First-principles data

[r²SCAN+D3(BJ)-ATM+SOC] triclinic Ta2Mo9 (space group P-1), hafnium dopant on a tantalum site, 1 of 6 replaced: density of states within about 0.4 eV of the Fermi level = 0.471 states/eV per atom
[HISS] orthorhombic InRuCo2C (space group Cmmm): density of states within about 0.4 eV of the Fermi level = 0.190 states/eV per atom, spin polarisation near the Fermi level = 26.99 %, largest spin moment on one atom = 1.620 μB
[HISS] rhombohedral Ca3Ag2Zn7 (space group R-3m): density of states within about 0.4 eV of the Fermi level = 0.372 states/eV per atom
[r²SCAN+rVV10] hexagonal Mg4IrNiIn2 (space group P-6m2), aluminum dopant on a magnesium site (next to 3 In, 3 Ir, 4 Mg and 1 Ni), doped with 25% aluminum: density of states within about 0.4 eV of the Fermi level = 0.370 states/eV per atom
[DFT-PBEsol] monoclinic BaSb3 (space group C2/m), tin dopant on an antimony site (3-fold site), 1 of 24 replaced: density of states within about 0.4 eV of the Fermi level = 0.237 states/eV per atom
[GFN1-xTB (tight binding)] tetragonal zirconium monosulfide (space group P4/nmm), lithium dopant on a zirconium site, doped with 12.5% lithium: density of states within about 0.4 eV of the Fermi level = 2.767 states/eV per atom
[DFT (LDA)] cubic Cu6InO8 (space group Fm-3m): density of states within about 0.4 eV of the Fermi level = 0.441 states/eV per atom
[HISS] trigonal HfTa3V8 (space group P3m1), bismuth dopant on a tantalum site (next to 4 Ta and 12 V), doped with 16.7% bismuth: density of states within about 0.4 eV of the Fermi level = 0.637 states/eV per atom
[DFT-PBEsol] tetragonal Sr3Ti2O6 (space group I4/mmm), nitrogen dopant on an oxygen site (next to 1 Ti), doped with 8.33% nitrogen: density of states within about 0.4 eV of the Fermi level = 0.335 states/eV per atom
[DFT (r2SCAN)] cubic Fe4RhPt (space group F-43m), neutral iron on the platinum site, cell size N_atoms = 24: density of states within about 0.4 eV of the Fermi level = 0.606 states/eV per atom, spin polarisation near the Fermi level = -55.85 %, net spin moment of the cell = 52.29 μB, largest spin moment on one atom = 3.303 μB
[DFT (r2SCAN)] tetragonal TiTa3Co8 (space group P-4m2), zirconium dopant on a tantalum site (next to 12 Co and 4 Ta), 1 of 6 replaced: density of states within about 0.4 eV of the Fermi level = 1.087 states/eV per atom, spin polarisation near the Fermi level = 0.20 %, net spin moment of the cell = 21.22 μB, largest spin moment on one atom = 1.495 μB
[DFT-PBEsol] trigonal TaSn2 (space group P3_112), neutral interstitial oxygen, cell size N_atoms = 27: density of states within about 0.4 eV of the Fermi level = 0.413 states/eV per atom
[DFT-PBEsol] hexagonal Nb2BAs (space group P6_3/mmc), tin dopant on an arsenic site, 1 of 8 replaced: density of states within about 0.4 eV of the Fermi level = 0.326 states/eV per atom
[DFT (LDA)] 1T-niobium disulfide, ruthenium dopant on a niobium site, 1 of 9 replaced: density of states within about 0.4 eV of the Fermi level = 0.412 states/eV per atom
[DFT (r2SCAN)] tetragonal HfTa2N (space group P4/nmm), molybdenum dopant on a hafnium site, 1 of 8 replaced: density of states within about 0.4 eV of the Fermi level = 0.665 states/eV per atom
[hybrid DFT (HSE06)] Ba2Pd3Ga4Sn (space group C222), neutral Pd vacancy (5-fold site), 30-atom cell: density of states within about 0.4 eV of the Fermi level = 0.419 states/eV per atom
[hybrid DFT (HSE06)] tetragonal VMo4Si10 (space group I4/mmm), antimony dopant on a silicon site (site 5 of 5), doped with 10% antimony: density of states within about 0.4 eV of the Fermi level = 0.097 states/eV per atom
[hybrid DFT (HSE06)] Ta4AlC3 MAX phase, germanium dopant on a carbon site (site 1 of 2), doped with 16.7% germanium: density of states within about 0.4 eV of the Fermi level = 0.385 states/eV per atom
[DFT (r2SCAN)] tetragonal Hf2Ga2Al (space group P4/mbm), neutral gallium vacancy, cell size N_atoms = 40: density of states within about 0.4 eV of the Fermi level = 0.432 states/eV per atom
[r²SCAN+rVV10] monoclinic Ba2Cu3O5 (space group C2/m): density of states within about 0.4 eV of the Fermi level = 0.304 states/eV per atom
[HSE12s] triclinic Co4Al5Si (space group P-1), gallium dopant on a cobalt site (12-fold site), 1 of 12 replaced: density of states within about 0.4 eV of the Fermi level = 0.332 states/eV per atom
[mBEEF] cubic TaNb6In (space group Pm-3), silver dopant on an indium site, 1 of 4 replaced: density of states within about 0.4 eV of the Fermi level = 1.042 states/eV per atom
[hybrid DFT (HSE06)] orthorhombic Ta4NbWP6 (space group Imm2), neutral phosphorus vacancy (next to 1 Nb and 5 Ta), cell size N_atoms = 36: density of states within about 0.4 eV of the Fermi level = 0.284 states/eV per atom
[AM05] tetragonal Cu2InFeSe4 (space group I-42m), cadmium dopant on a copper site, 1 of 8 replaced: density of states within about 0.4 eV of the Fermi level = 0.499 states/eV per atom, spin polarisation near the Fermi level = -32.88 %, net spin moment of the cell = 16.77 μB, largest spin moment on one atom = 3.259 μB